{"compound": "clean Al(111) surface", "system": "C atom (in C2H5; bonded to 2 H and C, and to Al of the surface) of reacted ZnEt2 (split into C2H5Zn (on Al) and C2H5 (on Al)), 0.91 nm⁻² coverage", "method": "r2SCAN on r2SCAN+rVV10 geometries", "remark": "other products may be lower", "Bader charge of C (ground state) [e]": -0.63, "Bader charge of C (with the core hole, counting its charge) [e]": -1.31, "adsorbate's gain of Bader electrons with the core hole (which overstates the charge transfer)": 0.52}
{"compound": "dried amorphous SiO2, with strained, exposed Si and 1.4 free OH per nm²", "system": "C atom (in CO; bonded to O, and to O and Si of the surface) of reacted CO (inserted into a surface Si-O bond), coverage 0.69 per nm²", "method": "r2SCAN on r2SCAN+rVV10 geometries", "remark": "one small patch, and a learned potential made the glass; the surface is metastable, as it has a lower form; other products may be lower", "Bader charge of C (ground state) [e]": 1.03}
{"compound": "pristine TiN (100) facet", "system": "C atom (bonded to O and Mo; one of 5 alike) of intact adsorbed Mo(CO)6, 0.86 nm⁻² coverage", "method": "r2SCAN on r2SCAN+rVV10 geometries", "remark": "a charge-transfer final state, so the main line may lie higher", "Bader charge of C (with the core hole, counting its charge) [e]": 0.28, "adsorbate's gain of Bader electrons with the core hole (which overstates the charge transfer)": 1.03}
{"compound": "hydroxylated α-Al₂O₃(0001) surface with 15.3 bridging OH groups per nm²", "system": "C atom (in C3H9Al, which has no bond to the surface; bonded to 3 H and Al; one of 3 alike) of the adsorbed product of the step O-SiMe3* + Al2Me6 → O-Al2Me5* + SiMe4 (earlier: SiMe3(NMe2) binds at O-H and loses NMe2 as HNMe2), 0.73 nm⁻² coverage", "method": "r2SCAN on r2SCAN+rVV10 geometries", "remark": "the product may have lower forms", "Bader charge of C (ground state) [e]": -0.72, "Bader charge of C (with the core hole, counting its charge) [e]": -1.38, "adsorbate's gain of Bader electrons with the core hole (which overstates the charge transfer)": 0.07, "range of the initial-state C 1s shifts over the like atoms (highest less lowest) [eV]": 0.34}
{"compound": "clean Ru(0001) surface", "system": "C atom (bonded to 3 H and C) of intact adsorbed acetic acid, 0.99 nm⁻² coverage", "method": "r2SCAN on r2SCAN+rVV10 geometries", "Bader charge of C (ground state) [e]": 0.07}
{"compound": "Ir(111)-(2×2)-O (θ = 1/4, fcc sites)", "system": "C atom (in C6H5CoO; bonded to O and Co, and to 3 Ir of the surface) of reacted CoCp(CO)2 (split into C6H5CoO (on Ir) and CO (on Ir)), 0.98 nm⁻² coverage", "method": "r2SCAN on r2SCAN+rVV10 geometries", "remark": "other products may be lower", "Bader charge of C (ground state) [e]": 0.59, "Bader charge of C (with the core hole, counting its charge) [e]": -0.14, "adsorbate's gain of Bader electrons with the core hole (which overstates the charge transfer)": 1.11}
{"compound": "clean C54 TiSi₂(001) surface", "system": "C atom (bonded to H and 2 C, and to Ti of the surface) of intact adsorbed MgCp2, 0.64 nm⁻² coverage", "method": "r2SCAN on r2SCAN+rVV10 geometries", "remark": "the thin slab distorts; the surface is metastable, as it has a lower form; partly dissociated, with a bond stretched by over 18%", "Bader charge of C (ground state) [e]": -0.26, "Bader charge of C (with the core hole, counting its charge) [e]": -1.33, "adsorbate's gain of Bader electrons with the core hole (which overstates the charge transfer)": 0.42}
{"compound": "clean W(110) surface", "system": "C atom (in C2H6Al; bonded to 3 H and Al) of the adsorbed product of the step AlMe3 → AlMe2* + Me*, 0.88 nm⁻² coverage", "method": "r2SCAN on r2SCAN+rVV10 geometries", "remark": "the product may have lower forms", "Bader charge of C (ground state) [e]": -0.73, "Bader charge of C (with the core hole, counting its charge) [e]": -1.36, "adsorbate's gain of Bader electrons with the core hole (which overstates the charge transfer)": 0.69}
{"compound": "half-monolayer (2×1) phase of O in triply coordinated sites on Mo(110)", "system": "C atom (bonded to 3 H and N; one of 2 alike) of intact adsorbed HNMe2, 0.89 nm⁻² coverage", "method": "r2SCAN on r2SCAN+rVV10 geometries", "Bader charge of C (ground state) [e]": 0.28, "Bader charge of C (with the core hole, counting its charge) [e]": -0.81, "adsorbate's gain of Bader electrons with the core hole (which overstates the charge transfer)": 0.30}
{"compound": "gaseous (ethyldimethylamine)trihydridoaluminium (AlH3(NEtMe2))", "system": "C atom (bonded to 3 H and N; one of 2 alike), free gas-phase molecule", "method": "r2SCAN on r2SCAN+rVV10 geometries", "Bader charge of C (ground state) [e]": 0.32, "Bader charge of C (with the core hole, counting its charge) [e]": -0.81}
{"compound": "β-Si3N4(0001) with 6.0 NH2 and 6.0 NH per nm²", "system": "C atom (in C3H9HfO3; bonded to 3 H and O; one of 3 alike) of the adsorbed product of the step N-H* + Hf(OMe)4 → N-Hf(OMe)3* + MeOH, coverage 0.67 per nm²", "method": "r2SCAN on r2SCAN+rVV10 geometries", "remark": "the product may have lower forms", "Bader charge of C (ground state) [e]": 0.59, "Bader charge of C (with the core hole, counting its charge) [e]": -0.52, "adsorbate's gain of Bader electrons with the core hole (which overstates the charge transfer)": 0.17, "range of the initial-state C 1s shifts over the like atoms (highest less lowest) [eV]": 0.12}
{"compound": "pristine CoSi₂(111) terminated by a complete Si–Co–Si triple layer", "system": "C atom (bonded to O and Co; C-O 1.14 Å, C-Co 1.80 Å; one of 2 alike) of intact adsorbed Co(CO)3(NO), 0.91 nm⁻² coverage", "method": "r2SCAN on r2SCAN+rVV10 geometries", "remark": "at best metastable, as a reacted form is lower", "Bader charge of C (ground state) [e]": 1.04, "Bader charge of C (with the core hole, counting its charge) [e]": 0.41, "adsorbate's gain of Bader electrons with the core hole (which overstates the charge transfer)": 0.85}
{"compound": "gaseous 1-methylcyclopentadiene (MeCpH)", "system": "C atom (bonded to 3 H and C), isolated molecule", "method": "r2SCAN on r2SCAN+rVV10 geometries", "Bader charge of C (ground state) [e]": 0.00, "Bader charge of C (with the core hole, counting its charge) [e]": -1.11}
{"compound": "4H-SiC", "space_group": "P63mc", "system": "C on Si's site next to interstitial H, 4H polytype, charge -1, on the Si site with 4 C at 1.88 to 1.89 Å, atom: C with 3 Si at 1.78 Å, 1.6 Å from the defect", "method": "DFT-r2SCAN", "Bader charge of C (ground state) [e]": -2.57, "change in the Bader charge of C (from the perfect crystal) [e]": 0.16}
{"compound": "amorphous InGaZnO4 with 6.9 OH per nm²", "system": "C atom (in C2H5; bonded to 2 H and C, and to Ga of the surface) of reacted AlEt3 (split into C4H10Al (on O) and C2H5 (on Ga)), coverage 0.86 per nm²", "method": "r2SCAN on r2SCAN+rVV10 geometries", "remark": "one small patch, and a learned potential made the glass; the surface is metastable, as it has a lower form; other products may be lower", "Bader charge of C (ground state) [e]": -0.35, "Bader charge of C (with the core hole, counting its charge) [e]": -1.17, "adsorbate's gain of Bader electrons with the core hole (which overstates the charge transfer)": 0.38}
{"compound": "pristine AlN (101̄0) facet", "system": "C atom (bonded to H and 2 C; one of 5 alike) of intact adsorbed aniline, 1.08 nm⁻² coverage", "method": "r2SCAN on r2SCAN+rVV10 geometries", "Bader charge of C (ground state) [e]": 0.02, "Bader charge of C (with the core hole, counting its charge) [e]": -1.24, "adsorbate's gain of Bader electrons with the core hole (which overstates the charge transfer)": 0.21, "range of the initial-state C 1s shifts over the like atoms (highest less lowest) [eV]": 0.26}